PET-OMAD-S (machine-learned potential) predicts that Pd2SeTe [P-6m2] (+2% biaxial (11-20) strain at constant perpendicular cell length) has an energy difference ΔE with respect to the unstrained lattice of 11.55 meV/atom and a mean biaxial stress (tension positive) of 4.516 GPa.
MACE-MPA-0 (machine-learned potential) predicts that Ti4HgPbC2 [P-6m2] (+1% biaxial strain in the (11-20) plane, other dimensions held) has an energy difference ΔE with respect to the unstrained lattice of 3.052 meV/atom and a mean biaxial stress (tension positive) of 3.094 GPa.
PBEsol gives BaH2 [Pnma] (+2.4% uniaxial strain along [100], other dimensions held) an energy difference ΔE with respect to the unstrained lattice of 1.066 meV/atom and a σ_uniaxial (tensile > 0) of 1.023 GPa.
PET-OMAD-S (machine-learned potential) predicts that In2PSb [R3m] (+1.6% biaxial (11-20) strain at constant perpendicular cell length) has an energy difference ΔE with respect to the unstrained lattice of 5.428 meV/atom and a mean biaxial stress (tension positive) of 1.750 GPa.